Computed values

- B adatom on a freestanding 2H-MoTe2 monolayer: r2SCAN+rVV10 (remark: the same atoms are lower as another defect; not checked against measurements) binding energy of the free neutral atom to the sheet (positive if bound) 2.86 eV